Calculations on P_N (next to 6 Hf) in rhombohedral Hf2Ti2VN5 (R-3m) (6.67% P doping) with r2SCAN yield a density of states within about 0.4 eV of the Fermi level of 0.467 states/eV per atom and a spin polarisation near the Fermi level of 0.57 %.
With HISS, we obtain for In_Mg in tetragonal SrMg2PtGe (I4mm) (sublattice concentration 1/10) a density of states within about 0.4 eV of the Fermi level of 0.298 states/eV per atom.
With PBEsol, we obtain for quadruple perovskite CaMn3V4O12 a density of states within about 0.4 eV of the Fermi level of 0.495 states/eV per atom, a spin polarisation near the Fermi level of 46.28 % and a largest spin moment on one atom of 3.603 μB.
With BEEF-vdW, we obtain for neutral Va_Ti (next to 6 Rh and 8 Ti) in orthorhombic Ti2Rh (Cmcm) (supercell size: 36 atoms) a density of states within about 0.4 eV of the Fermi level of 0.965 states/eV per atom.
Calculations on Mn_Al (site 1 of 2) in monoclinic SrAl4O7 (C2/c) (sublattice concentration 1/8) with PBEsol+SOC yield a net spin moment of the cell of 3.999 μB, a largest spin moment on one atom of 3.518 μB and a largest orbital moment on one atom, in size of 0.007 μB.
With OFR2, we obtain for tetragonal ZrTa2N (P4/nmm) a density of states within about 0.4 eV of the Fermi level of 0.650 states/eV per atom.
With r2SCAN, we obtain for hexagonal Rh3Co (P63/mmc) a lattice constant a of 5.339 Å and a lattice constant c of 4.288 Å.
Calculations on CuAg3Bi2O6 (Pc) with PBEsol yield a bulk modulus of 97 GPa.
Calculations on monoclinic CsGaH2 (P21/m) with HSE06 yield a volume of 23.0 Å³/atom.
With LDA+U, we obtain for neutral Va_O (5-fold site) in trigonal K2BaMnV2O8 (P-3m1) (supercell size: 28 atoms) a net spin moment of the cell of 10 μB and a largest spin moment on one atom of 4.559 μB.
Calculations on the (100) surface of Hf4CN (I41md) (3.8 Å film) with PBEsol yield a work function of 3.83 eV.
Calculations on Al substituting for Ga (site 3 of 4) in Ga4SeS3 (P-6m2) (1 in 32) with r2SCAN+D3(BJ) yield a lattice constant a of 3.624 Å, a lattice constant c of 31.38 Å, a mean distance from the doped site to its 4 nearest neighbours of 2.343 Å and a change in volume per atom of 0.041 %.